Calculated properties

Ca2AuSn (P4/mmm)
functional: DFT (r2SCAN)
DOS at E_F: 0.37 per eV per atom

La3Pd2PtIn3 (P-62m)
functional: DFT (r2SCAN)
DOS at E_F: 0.90 per eV per atom